{"compound": "ordered Mg₀.₁₂₅Cd₀.₈₇₅Se₀.₅Te₀.₅", "space_group": "Cm", "system": "pair in the middle configuration", "method": "HSE06", "closest separation of the Mg atom pair [Å]": 4.687}